First-principles data

B2Mo5Pt (I4/mcm) was studied in DFT (PBE), where its bulk elastic modulus equals 272 GPa.
B5OScTi3 (Cmcm) (NSP calculation) was studied in r2SCAN meta-GGA, where its bulk elastic modulus equals 231 GPa.
Ca2GePt2 (C2/c) was studied in r2SCAN meta-GGA, where its bulk elastic modulus equals 85 GPa.
Within r2SCAN meta-GGA, IrOsSi2Th (P4/nmm) is found to have a bulk elastic modulus of 205 GPa.
Within r2SCAN meta-GGA, Ga2PdYb (Cmcm) is found to have a bulk elastic modulus of 90 GPa.
Sr4Zn2Sn3N8 (P-3m1) was studied in r2SCAN+rVV10, where its bulk elastic modulus equals 141 GPa.
Cs2F6Pb (Fm-3m) was studied in r2SCAN meta-GGA, where its bulk elastic modulus equals 14 GPa.
AuBiNa2 (Cmme) was studied in r2SCAN+rVV10, where its bulk elastic modulus equals 25 GPa.